Crystal & Space group & Case & Theory & Remark & Result \\
\hline
monoclinic zirconium oxide & P2$_{1}$/c & gallium on the zirconium site neighboring gallium on the zirconium site (Ga$_{Zr}$–Ga$_{Zr}$), charge-state-specific ground-state geometry & HSE06 & its two charges lie on unlike sites or axes; not checked against measurements & E(0/2-) - E$_{VBM}$ 1.59 eV; pressure coefficient of the (0/-2) transition level relative to the valence band maximum -3 meV/GPa; pressure coefficient of the energy separation from the (0/-2) level up to the CBM -1 meV/GPa \\
zinc-blende SiGe & - & silicon vacancy neighboring the oxygen interstitial (V$_{Si}$–O$_{i}$), ordered alloy, total magnetic moment 0 μB for q = 0 and 1 μB for q = -1 & HSE06 & the same atoms are lower as another defect & E(0/1-) - E$_{VBM}$ 0.51 eV; E$_{CBM}$ - E(0/1-) 0.58 eV \\
Ge$_{4}$Se$_{3}$S & P-1 & tantalum on the germanium site (Ta$_{Ge}$), ordered alloy, Wyckoff 2i, site coordination 1 S + 2 Se, d$_{avg}$ = 2.53 Å & DD-RSH-CAM & spin-orbit coupling matters here, and is left out; less sure for a partly filled d or f shell & E(2+/1+) - E$_{VBM}$ 0.34 eV; E$_{CBM}$ - E(2+/1+) 1.07 eV; E(1+/0) - E$_{VBM}$ 0.72 eV; E$_{CBM}$ - E(1+/0) 0.69 eV; E(0/1-) - E$_{VBM}$ 1.11 eV; E$_{CBM}$ - E(0/1-) 0.31 eV \\
ZrSiO$_{4}$ (zirconium orthosilicate) & I4$_{1}$/amd & copper on the zirconium site (Cu$_{Zr}$) & DD-RSH-CAM & less sure for a partly filled d or f shell; this method missed its lab check & E(1+/2-) - E$_{VBM}$ 2.01 eV; E$_{CBM}$ - E(1+/2-) 5.99 eV; E(2-/3-) - E$_{VBM}$ 6.80 eV; E$_{CBM}$ - E(2-/3-) 1.20 eV \\
added magnesium atom in amorphous SiOₓ at x = 1.75 & - & averaged over the lowest-energy site in each cell & PBEsol on r²SCAN geometries & not checked against measurements; the glass is a bond-switching model & E(2+/0) - E$_{VBM}$ 1.93 eV \\
B3 aluminium phosphide & - & tellurium on the phosphorus site (Te$_{P}$) & DD-RSH-CAM + a hydrogenic model with r²SCAN's band mass & this method missed its lab check & E(1+/0) - E$_{VBM}$ 2.44 eV; E$_{CBM}$ - E(1+/0) 0.05 eV \\
α-quartz SiO2 & P3221 & Sn on Si's site next to interstitial H, in its lowest form at each charge & r2SCAN & not checked against measurements & E(0/1-) - E$_{VBM}$ 3.57 eV \\
Ga3AlP4 & P-43m & Mn on Al's site, an ordered alloy & r²SCAN with HSE06 band edges & less sure for a partly filled d or f shell; this method missed its lab check & E(1+/0) - E$_{VBM}$ 0.30 eV; E$_{CBM}$ - E(1+/0) 1.98 eV; E(0/1-) - E$_{VBM}$ 0.70 eV; E$_{CBM}$ - E(0/1-) 1.59 eV \\